DFT results

Formula; Case; Method; Remark; d_Al-F [Å]; Smallest bond length d(Al–N) [Å]; Largest bond length d(Al–N) [Å]
AlN(0001) with 3/4 ML of F (1 ML = one per top-layer Al atom); "surface Al atom (bonded to F and 3 N; 1.7 Å below the adsorbate-free surface's top heavy atom; one of 2 alike) beside intact adsorbed WF6, coverage 1.00 × 10¹⁴ cm⁻²"; r2SCAN+rVV10; "the slab has an unscreened polarization field; a bond of the surface opens"; 1.65; 1.91; 1.92